Simulation summary

With GGA-PBEsol, we obtain for antisite disorder in VSi2 (P6222) (long-range order parameter 0.76, where 1 is ordered and 0 random, begun with parallel moments) a typical V–V nearest-neighbor distance of 2.79 angstrom, a typical dNN(V→Si) of 2.46 angstrom and a typical Si–Si nearest-neighbor distance of 2.46 angstrom.